| formula | space group | functional | result |
|---|---|---|---|
| triclinic CsPtHCl6 | P1 | r²SCAN+rVV10 shifted to the HSE06 gap | onset of direct absorption at 1 per μm 3.04 eV; computed onset above band gap 0.22 eV; onset of direct absorption at 10 per μm 3.39 eV; direct absorption at 589 nm 0.00 per μm; efficiency of an ideal solar cell 0.5 μm thick by direct absorption 4.1 % |
| monoclinic RaLaCl4 | C2/c | r²SCAN+rVV10 | colour CIELAB (L*) 48; colour CIELAB (a*) 4; colour CIELAB (b*) 12; colour CIELAB (C*) 13 |
| LaPd4GaAl2 | R-3m | r2SCAN meta-GGA | mean Bader charge (La) 1.58 e; mean Bader charge (Pd) -1.35 e; mean Bader charge (Ga) 0.58 e; mean Bader charge (Al) 1.62 e |
| MnAu6Zn2 | C2/c | r2SCAN meta-GGA | states at Fermi level with spin-orbit coupling 0.23 per eV per atom |